## monoclinic hafnia (#14), Cu–La complex (Cu(i)–La(Hf)), charge 0, atom: Cu with 5 O at 1.96 to 2.49 Å and 3 Hf at 2.50 to 2.79 Å, part of the defect
r2SCAN ΔSCF results
remark: such values missed their lab check, which had only other elements
core-level Cu 2p binding-energy shift (relative to Cu on Hf's site at charge -3): 2.84 eV
initial-state part of the Cu 2p shift (relative to Cu on Hf's site at charge -3): 3.11 eV
final-state (screening) part of the Cu 2p shift (relative to Cu on Hf's site at charge -3): -0.27 eV